{"compound": "Hf12TiAl3", "space_group": "P4/mmm", "system": "neutral Hf interstitial, 32-atom cell, from the pure elements", "method": "DFT (PBEsol)", "E_f [eV]": 3.23}
{"compound": "AgBiW2O8", "space_group": "C2/m", "system": "neutral H interstitial, 24-atom cell, from the pure elements", "method": "hybrid DFT (HSE06)", "remark": "doubtful: it includes the strain energy of another functional's geometry", "E_f [eV]": 0.43}
{"compound": "Ca1 Cs4 F5", "space_group": "I4/m", "system": "neutral calcium self-interstitial, 30-atom cell, from the pure elements", "method": "PET-MAD-S 1.6 (machine-learned potential)", "E_f [eV]": 2.80}
{"compound": "La2 Lu1 O6 Y1", "space_group": "R3", "system": "neutral lutetium antisite on the lanthanum site (site 2 of 2), 30-atom cell, from the pure elements", "method": "hybrid DFT (HSE06)", "E_f [eV]": -0.34}
{"compound": "C2 Co6 Ga1 Mg1", "space_group": "Fm-3m", "system": "neutral cobalt antisite on the magnesium site, 40-atom cell, from the pure elements", "method": "optB86b-vdW", "remark": "doubtful: it includes the strain energy of another functional's geometry", "E_f [eV]": 1.62}
{"compound": "Al2 C4 W3 Zr3", "space_group": "P-3m1", "system": "neutral aluminum antisite on the carbon site (site 1 of 2), 48-atom cell, from the pure elements", "method": "r2SCAN+rVV10", "E_f [eV]": 5.37}
{"compound": "Co1 Ti5", "space_group": "P6_3/mmc", "system": "neutral missing cobalt atom, 36-atom cell, Ti-rich", "method": "r2SCAN+rVV10", "E_f [eV]": 1.23}
{"compound": "Ga5Al2As7", "space_group": "Imm2", "system": "neutral As-on-Ga antisite (site 3 of 3), 28-atom cell, from the pure elements", "method": "DFT (PBEsol)", "E_f [eV]": 1.92}
{"compound": "Pt2 Sc1 Zn1", "space_group": "I4/mmm", "system": "neutral zinc antisite on the scandium site, 32-atom cell, from the pure elements", "method": "DFT (PBEsol)", "E_f [eV]": 1.78}
{"compound": "lithium manganese phosphate", "space_group": "Cmcm", "system": "neutral missing phosphorus atom, 28-atom cell, from the pure elements", "method": "DFT (PBEsol)", "remark": "not the ground state", "E_f [eV]": 6.25}
{"compound": "In1 Mg3 Zn1", "space_group": "C2/m", "system": "neutral missing magnesium atom (next to 3 In, 7 Mg and 3 Zn), 30-atom cell, from the pure elements", "method": "r2SCAN+SOC", "remark": "doubtful: it includes the strain energy of another functional's geometry", "E_f [eV]": 0.70}
{"compound": "AgI", "space_group": "P63mc", "system": "neutral Ag vacancy (site 2 of 2), 32-atom cell, I-rich", "method": "DFT-LDA", "remark": "doubtful: it includes the strain energy of another functional's geometry", "E_f [eV]": -0.10}